Calculated properties

transition-state theory on optB88-vdW//r²SCAN+rVV10 predicts that the reaction [C8H17S]* + HfCp(NMe2)3 → NMe2* + [C8H17S]Hf(C5H5)(NMe2)2 (HfCp(NMe2)3 = (cyclopentadienyl)tris(dimethylamido)hafnium) at a full inhibitor layer of 1-octanethiol (bound by OctSH + OH* → C8H17S* + H2O; 4.2 per nm²), less one molecule per cell, on amorphous HfO2 with 6.7 OH per nm² (1.19 nm² cell, gas at 10 Pa) (remark: not checked against measurements; from a constrained structure, not a true saddle; one patch of a glass that a learned potential made; with estimated vibrations) has a Arrhenius activation energy of the reaction from the adsorbed state (250 °C) of 1.26 eV, a log10 of the rate constant of the reaction from the adsorbed state in s⁻¹ (250 °C) of -4.1, a log10 of the reverse rate constant in s⁻¹ (250 °C) of 4.6 and a log10 of the reaction probability per collision (250 °C) of -12.6.
HSE06-D3(BJ)//r²SCAN+rVV10 gives the reaction Mo(PhEt)(PhEt·H)* + H2 → MoH(PhEt)(PhEt·H)* + H* (with that H on an atom that held the fragment) on a-Ta2O5 (4.7 OH/nm²) bearing O-Mo(PhEt)(PhEt·H)* formed by O-H* + Mo(PhEt)2 → O-Mo(PhEt)(PhEt·H)* (1.27 nm² of surface per supercell) (remark: not checked against measurements; a higher saddle may lie on the way; a lower path may exist; includes a rearrangement of the surface; its electronic state is in doubt; one patch of a glass that a learned potential made; the adsorbed and transition states count from slightly different forms of the surface; the precursor's own reaction is doubtful; the reference surface isn't in its lowest form; the slab has a lower form; the surface rearranged as it relaxed) an activation barrier (from the adsorbed state) of 1.29 eV.
optB88-vdW//r²SCAN+rVV10 gives tetrakis(dimethylamido)hafnium adsorbed on a full inhibitor layer of aniline (bound by aniline → C6H6N* + ½ H2; 3.3 per nm²) on pristine Ru(10-10) (0.92 nm² of surface per supercell) (remark: not checked against measurements; crowded by its periodic images; its electronic state is in doubt; r2SCAN+rVV10's magnetism here may be an artefact) a molecular adsorption energy (negative if bound) of -1.23 eV.
transition-state theory on optB88-vdW//r²SCAN+rVV10 predicts that tetrakis(dimethylamido)hafnium adsorbed on a full inhibitor layer of benzoic acid (bound by PhCOOH + NH2* → C7H5O2* + NH3; 4.3 per nm²), less one molecule per cell, on amorphous Si3N4 film surface with NH2 and NH site densities of 4.3 and 4.3 nm⁻², respectively (1.16 nm² supercell, gas pressure 10 Pa) (remark: not checked against measurements; one patch of a glass that a learned potential made; the slab has a lower form; with estimated vibrations) has a log10 of the equilibrium fractional coverage by the intact molecule, ignoring reactions (250 °C) of -6.4.
optB88-vdW//r²SCAN+rVV10 gives the reaction Ru(chd)(CO)2* + H2 → RuH(CO)2(chd·H)* on hydroxylated monoclinic ZrO2(-111), with 4.5 bridging OH per nm², carrying the product of Ru(chd)(CO)3 → Ru(chd)(CO)2* + CO (1.33 nm² of surface per supercell) (remark: not checked against measurements; other bonds change too; the reference surface relaxed to a lower form; the saddle may be that of another motion) a transition-state energy (relative to the separated reactants) of 0.77 eV.
r²SCAN+rVV10 predicts that H2O adsorbed on a full inhibitor layer of 1,3-dimethylimidazol-2-ylidene (bound by IMe → C5H7N2* + ½ H2; 3.4 per nm²) on pristine Cu(111) (1.48 nm² of surface per supercell) has a change in the cell's dipole moment on adsorption (positive if its positive end points outward) of -0.22 e Å, a change in work function on adsorption of 0.27 eV, a zero-point correction to the adsorption energy of 0.06 eV and a harmonic entropy of adsorption (250 °C, 1 bar) of -121 J/(mol K).
transition-state theory on optB88-vdW//r²SCAN+rVV10 predicts that Mo(CO)6 adsorbed on a full inhibitor layer of diethyl sulfide (bound by Et2S → C2H5S* + C2H5*; 2.2 per nm²), less one molecule per cell, on pristine TiN(100) (1.78 nm² of surface per supercell) (remark: not checked against measurements; the inhibitors move aside, over an unknown barrier; with estimated vibrations) has a Arrhenius activation energy of molecular desorption (250 °C) of 1.05 eV, a log10 of the rate constant of molecular desorption in s⁻¹ (150 °C) of 6.3, a log10 of the rate constant of molecular desorption in s⁻¹ (250 °C) of 8.8 and a log10 of the rate constant of molecular desorption in s⁻¹ (350 °C) of 10.4.
transition-state theory on rev-vdW-DF2//r²SCAN+rVV10 gives the reaction Mo(CO)6 → Mo(CO)5* + CO* at a full inhibitor layer of (dimethylamino)trimethylsilane (bound by SiMe3(NMe2) → SiC5H14N* + ½ H2; 2.0 per nm²) on bare Mo(110) (1.54 nm² cell, gas at 10 Pa) (remark: not checked against measurements; from a constrained structure, not a true saddle; its electronic state is in doubt; the inhibitors move aside, over an unknown barrier; the rate leaves out the wait in a deeper state, so may be far too fast; the top may be a constrained point on the way into the layer; with estimated vibrations) a log10 of the net rate per site in s⁻¹, ignoring competing reactions (150 °C) of -9.1, a log10 of the net rate per site in s⁻¹, ignoring competing reactions (250 °C) of -8.0 and a log10 of the net rate per site in s⁻¹, ignoring competing reactions (350 °C) of -7.2.
r²SCAN+rVV10 predicts that the reaction Mo(NMe2)4 → C8H23MoN4* + H* (by C-H scission; Mo(NMe2)4 = tetrakis(dimethylamido)molybdenum) at a full inhibitor layer of aniline (bound by aniline → C6H6N* + ½ H2; 2.7 per nm²) on pristine W(110) (1.48 nm² of surface per supercell) (remark: the inhibitors move aside, over an unknown barrier) has a Bader charge of the reacting C atom at the transition state of 0.43 e and a Bader charge of the reacting H atom at the transition state of -0.33 e.
optB88-vdW//r²SCAN+rVV10 predicts that the reaction O-[C3H9Si]* + Hf(NMe2)4 → O-Hf(NMe2)3* + [C3H9Si]NMe2 (Hf(NMe2)4 = tetrakis(dimethylamido)hafnium) at a full inhibitor layer of (dimethylamino)trimethylsilane (bound by SiMe3(NMe2) + H* → SiC3H9* + C2H7N; 2.8 per nm²) on OH-covered wurtzite CoO(0001) (5.7 bridging OH/nm²) as a model for the native oxide on Co (1.40 nm² of surface per supercell) (remark: not checked against measurements; other bonds change too; this method nearly closes the oxide's gap) has a reaction energy (from the separated reactants to the separated products) of 0.15 eV.
transition-state theory on r²SCAN+rVV10 gives bis(hexafluoroacetylacetonato)copper adsorbed on methylated a-SiO2 (SiOCH model) with 2.8 Si-CH3 and 1.4 OH per nm² (2.90 nm² supercell, gas pressure 10 Pa) (remark: not checked against measurements; one patch of a glass that a learned potential made; the slab may have a lower form) a log10 of the equilibrium fractional coverage by the intact molecule, ignoring reactions (250 °C) of -3.5.
transition-state theory on r²SCAN+rVV10 gives dicarbonyl(cyclopentadienyl)cobalt adsorbed on a full inhibitor layer of acetylacetone (enol) (bound by Hacac → C5H7O2* + ½ H2; 2.7 per nm²) on bare Co(0001) (1.47 nm² cell, gas at 10 Pa) (remark: not checked against measurements; with estimated vibrations) a log10 of the equilibrium fractional coverage by the intact molecule, ignoring reactions (250 °C) of -8.6.
r²SCAN+rVV10 predicts that the reaction EtOH → OEt* + H* (by O-H scission, with the H going to the surface's N; EtOH = ethanol) on bare cubic TaN(100), distorted (1.54 nm² cell) (remark: this method missed its lab check on barriers; a structure isn't fully relaxed; the ideal slab's distortion is peculiar to this cell) has an activation barrier (from the adsorbed state) of 0.26 eV and a transition-state energy (relative to the separated reactants) of -1.03 eV.
optB88-vdW//r²SCAN+rVV10 predicts that the reaction Ru(EtCp)2 → C14H17Ru* + H* (by C-H scission; Ru(EtCp)2 = bis(ethylcyclopentadienyl)ruthenium) on pristine TiC(100) (1.21 nm² of surface per supercell) (remark: r2SCAN+rVV10 missed its lab check on barriers; crowded by its periodic images) has an activation barrier (from the adsorbed state) of 1.01 eV and a transition-state energy (relative to the separated reactants) of -0.04 eV.
rev-vdW-DF2//r²SCAN+rVV10 gives the reaction Si-H* + Hf(NEtMe)4 → Si-NEtMe* + HfH(NEtMe)3 (Hf(NEtMe)4 = tetrakis(ethylmethylamido)hafnium) on 4H-SiC(0001) surface with each outermost Si atom capped by a single H (1.56 nm² of surface per supercell) (remark: not checked against measurements; on the hexagonally stacked one of this polytype's two terraces) a reaction energy (from the separated reactants to the separated products) of 0.86 eV.
optB88-vdW//r²SCAN+rVV10 gives the reaction [C6H5N]H* + ZnEt2 → [C6H5N]ZnEt* + C2H6 (ZnEt2 = diethylzinc) at a full inhibitor layer of aniline (bound by aniline + OH* → C6H6N* + H2O; 4.5 per nm²), less one molecule per cell, on amorphous Al2O3 with 7.2 OH per nm² (1.11 nm² cell) (remark: not checked against measurements; an unconfirmed saddle; crowded by its periodic images; one patch of a glass that a learned potential made; the slab has a lower form) an activation barrier (from the adsorbed state) of 1.55 eV.
transition-state theory on rev-vdW-DF2//r²SCAN+rVV10 gives the reaction Mo(PhEt)2 → Mo(PhEt)* + PhEt (Mo(PhEt)2 = bis(ethylbenzene)molybdenum) on amorphous Si2N2O surface model with NH2, OH and NH groups at respective areal densities of 1.7, 3.4 and 3.4 nm⁻² (1.18 nm² supercell, gas pressure 10 Pa) (remark: this method missed its lab check on sticking probabilities; a lower path may exist; a spin crossing wasn't calculated; a structure isn't fully relaxed; crowded by its periodic images; its edge-sharing tetrahedra may be unusually reactive; one patch of a glass that a learned potential made; the products lie above the transition state; the saddle may be that of another motion; the slab has a lower form; with estimated vibrations) a log10 of the rate constant of the reaction from the adsorbed state in s⁻¹ (250 °C) of -15.7.
r²SCAN+rVV10 predicts that MoCl5 adsorbed on a full inhibitor layer of trimethoxy(propyl)silane (bound by Si(nPr)(OMe)3 + H* → SiC5H13O2* + CH4O; 2.0 per nm²) on native oxide of tungsten, modeled as amorphous WO3 with 4.1 OH per nm² (1.46 nm² of surface per supercell) (remark: not checked against measurements; one patch of a glass that a learned potential made) has a molecular adsorption energy (negative if bound) of -0.55 eV.
transition-state theory on optB88-vdW//r²SCAN+rVV10 predicts that the reaction C4H7O* → C4H6O + H* at a full inhibitor layer of butanal (bound by butanal → C4H7O* + ½ H2; 5.4 per nm²) on pristine Pt(111) (1.67 nm² of surface per supercell) (remark: r2SCAN+rVV10 missed its lab check on layers' densities and losses; other bonds change too; the loss may only thin the layer; the reference surface relaxed to a lower form) has a log10 of the net rate per site in s⁻¹, ignoring competing reactions (150 °C) of -3.2, a log10 of the net rate per site in s⁻¹, ignoring competing reactions (250 °C) of 1.1, a log10 of the net rate per site in s⁻¹, ignoring competing reactions (350 °C) of 3.8 and a log10 of the net rate per site in s⁻¹, ignoring competing reactions (450 °C) of 5.6.